Computed values

## Na4TcO5 (space group I4), neutral Na vacancy, 30-atom supercell
HSE06 results
density of electronic states g(E) within roughly 0.4 eV on either side of the Fermi level: 0.268 states/eV per atom

## Sc4GaC2Sb (space group P-6m2), neutral Sb vacancy, 32-atom supercell
r2SCAN+SOC results
density of electronic states g(E) within roughly 0.4 eV on either side of the Fermi level: 0.346 states/eV per atom